First-principles data

- PrGeSi (Imma, no. 74): r²SCAN real part of the dielectric function at 633 nm -7.5, imaginary permittivity ε″ at 633 nm 19
- FeNiIr6 (P4/mmm): r²SCAN elastic tensor component C11 467 GPa, elastic tensor component C12 231 GPa, elastic tensor component C13 232 GPa, elastic tensor component C33 464 GPa, elastic tensor component C44 201 GPa, elastic tensor component C66 203 GPa
- Cu2O(AsO4) (Pc, no. 7): r²SCAN largest sphere-integrated spin magnetic moment 0.81 μB, average spin splitting in the highest 1 eV of occupied states 0.019 eV, mean spin-splitting energy over the first 1 eV of the unoccupied bands 0.009 eV, ΔE (lowest non-altermagnetic order minus lowest altermagnetic order) -13 meV per magnetic atom
- ScRu6As4 (P-6m2, no. 187): r²SCAN plasma frequency 2.81 eV, Fermi velocity vF (rms) 3.17 ×10⁵ m/s, figure of merit ρ0λ 21.6 ×10⁻¹⁶ Ω m², lowest free-carrier plasma energy 1.93 eV, highest plasma frequency ωp in any direction 4.03 eV, resistivity × MFP along the best axis 10.8 ×10⁻¹⁶ Ω m²